V₂NiSi₂ (Immm) by HISS → average DOS within approximately ±0.2 eV of the Fermi level 0.174 states/eV per atom
Ni₃Sn (Pm-3m), lattice parameters set to Ni₃Ga values by PBEsol+SOC → average DOS within approximately ±0.2 eV of the Fermi level 0.578 states/eV per atom, largest local magnetic moment (spin contribution) 0.000 μ_B